When BiIn5Mg2 (#55) is calculated with r²SCAN, the mean Bader charge on magnesium atoms is 1.41 e, the mean Bader charge on indium atoms is -0.37 e and the mean Bader charge on bismuth atoms is -0.98 e.
We ran r²SCAN+U on W3KCl9 (#162) and found that its magnetization M is 0.00 μB per atom.
We ran r²SCAN on Au2AgPd6 (#12) and found that its R at λ = 450 nm is 57 %, its R at λ = 550 nm is 63 %, its R at λ = 633 nm is 66 % and its R at λ = 650 nm is 66 %.
We ran r²SCAN on IrCrSrO6 (#149) and found that its strontium electric field gradient (Vzz) is -4.29 ×10²¹ V/m², its EFG asymmetry parameter η at the Sr site is 0.20, its Sr quadrupolar coupling magnitude is 31.6 MHz, its highest pure quadrupole resonance frequency of strontium is 5.25 MHz, its chromium electric field gradient (Vzz) is -3.68 ×10²¹ V/m² and its EFG asymmetry parameter η at the Cr site is 0.42.
When Pt2Ba5O9 (#150) is calculated with r²SCAN shifted to the HSE06 gap, the n(E ⊥ c) at 589 nm is 2.15 and the RI at 589 nm (along c) is 2.26.
When NaTlCaBr4 (Imma) is calculated with r²SCAN+rVV10, the electron DOS mass mde is 1.6 mₑ, the effective density of states at the conduction band edge at 300 K is 5e+19 cm^-3, the splitting between the lowest and second-lowest conduction bands is 0.11 eV, the hole effective mass is 1.4 mₑ, the m*_DOS,h is 5.6 mₑ and the VB effective density of states at 300 K is 3.3e+20 cm^-3.
When KAu2SbS4 (I222) is calculated with r²SCAN+rVV10, the number of electrons in occupied 5p states per Sb atom is 2.5, the number of electrons in occupied 3p states per S atom is 4.7 and the occupied S 3p band centre relative to the VBM is -3.21 eV.
We ran r²SCAN+rVV10 on Sn2Cs3I4Cl3 (#44) and found that its calculated Eg^dir (with SOC) is 0.80 eV.
We ran r²SCAN on HoMo6S8 (R-3) and found that its spectral position of the reflectivity minimum is 460 nm and its reflectance at the dip is 39 %.
We ran r²SCAN on Al4Rh2LaSr (#38) (remark: metallic, and in good metals electrons carry most of the heat) and found that its Pugh ratio (K/G) is 1.86, its longitudinal sound velocity vL is 4.77 km/s, its S-wave velocity VS is 2.67 km/s, its average elastic wave velocity vm is 2.97 km/s, its Debye temperature TD is 320 K and its glass limit of κ_lat is 0.73 W/(m K).
When NiY6Si2S14 (#143) is calculated with r²SCAN, the calculated bandgap is 1.66 eV.
We ran r²SCAN+rVV10 on ordered BaCd0.5Zn0.5OTe (#156) and found that its number of electrons in occupied 5p states per Ba atom is 5.9, its occupied Ba 5p band centre relative to the VBM is -11.78 eV, its number of electrons in occupied 4d states per Cd atom is 9.9, its occupied Cd 4d band centre relative to the VBM is -8.04 eV, its number of electrons in occupied 3d states per Zn atom is 9.9 and its occupied Zn 3d band centre relative to the VBM is -6.28 eV.
When RbGeBrF2 (#11) is calculated with r²SCAN+rVV10, the number of electrons in occupied 4p states per Br atom is 5.5, the occupied Br 4p band centre relative to the VBM is -1.43 eV, the number of electrons in occupied 2p states per F atom is 5.6 and the occupied F 2p band centre relative to the VBM is -3.95 eV.
We ran r²SCAN on Ir6CrV (#187) and found that its G-modulus is 191 GPa, its modulus of elasticity in tension is 479 GPa, its Poisson's ratio σ is 0.26, its calculated density is 19 g/cc, its B is 328 GPa and its universal elastic anisotropy (AU) is 0.15.
When VMn5Cl12 (#12) is calculated with r²SCAN+U+rVV10, the formation energy is -1.63 eV per atom.
When RhPtCuGa (F-43m) is calculated with r²SCAN, the absorptive part of the interband relative permittivity at 3 eV is 13 and the absorptive part of the interband relative permittivity at 5 eV is 6.3.
When ReSmRa2O6 (#225) is calculated with HSE06 (remark: 4f levels left out), the calculated direct band gap is 1.04 eV.
We ran r²SCAN on HfCo4Au (F-43m) and found that its CIE L* is 78, its CIE a* is 0.00, its CIELAB b* is 3 and its C*ab is 3.
We ran r²SCAN on OsCa2Tl3O6 (#12) and found that its NN Os–O separation is 1.98 Å, its NN Ca–O separation is 2.34 Å and its NN Tl–O separation is 2.72 Å.
When ZrLi2GeS4 (#10) is calculated with r²SCAN, the number of electrons in occupied 4d states per Zr atom is 2.6, the number of electrons in occupied 4s states per Ge atom is 1.9, the occupied Ge 4s band centre relative to the VBM is -6.50 eV, the number of electrons in occupied 4p states per Ge atom is 1.8, the number of electrons in occupied 3p states per S atom is 4.8 and the occupied S 3p band centre relative to the VBM is -3.49 eV.
When AgKRbAs (#11) is calculated with r²SCAN + spin-orbit coupling, the spin splitting of the valence band is 0.00 meV, the valence-band spin-splitting coefficient α is 0.00 eV Å, the conduction-band spin splitting is 0.00 meV and the spin-splitting coefficient αCB is 0.00 eV Å.
We ran HSE06 on XeF2 (I4/mmm) and found that its calculated direct band gap is 4.32 eV, its bandgap calculated with spin–orbit coupling (SOC) is 3.95 eV and its calculated Eg^dir (with SOC) is 4.00 eV.
When MoMnIrSi (F-43m) is calculated with r²SCAN, the bulk elastic modulus is 238 GPa.
When MnNaS2 (#31) is calculated with r²SCAN, the critical temperature for antiferromagnetic order is 79 K, the magnetic transition temperature (MFA) is 190 K and the TCW is -346 K.